crystal, space group, system, functional, remark, highest-frequency Γ mode without LO–TO splitting [cm⁻¹]
LaAuSn, P6₃mc, under biaxial strain of +2% in the (0001) plane, PBEsol, without LO-TO splitting, 144